Computed values

AlIn2GaAs4 in P-42m | r2SCAN+D3(BJ) (remark: doubtful: it includes the strain energy of another functional's geometry) | mixing energy relative to In3GaAs4 and Al3GaAs4 in the P-43m structure: 7.638 meV/atom